Calculated properties

Within SevenNet-0 (machine-learned potential), NiIr8 (I4/mmm, tetragonal) is found to have an enthalpy of formation of 0.01 eV/atom. Within DFT (PBEsol), Cu3Co3Ti2 (Fmmm, orthorhombic) is found to have a volume per atom of 11.6 A^3/atom. Within DFT (PBEsol), PbCsIBr2 (Pmn2_1, orthorhombic) is found to have an effective mass of electrons of 0.61 m₀. A neutral Cu-on-Al antisite in PtCu2Al (C2/m) (36-atom cell) was studied in HSE06 hybrid DFT, where its near-Fermi-level density of states (DOS, window half-width ≈ 0.4 eV) equals 0.236 states/eV per atom.